crystal & symmetry & functional & complexity factor of the electrons in HSE06 & electron mass in HSE06, in the lightest direction [mₑ] & electron mass in HSE06, in the heaviest direction [mₑ] & least vertical distance from the electrons' band to the next, near its edge, in HSE06 [eV] & assured complexity factor of the electrons in HSE06 & assured density-of-states mass of the electrons in HSE06 [mₑ] \\
\hline
cubic SnS$_2$ & Fd-3m & HSE06 & 2.5 & 0.43 & 0.43 & 0.01 & 2.5 & 0.79 \\
CuAu-I ordered In$_{0.5}$Ga$_{0.5}$As & P-4m2 & HSE06 & 0.9 & 0.04 & 0.05 & 1.41 & 0.9 & 0.04 \\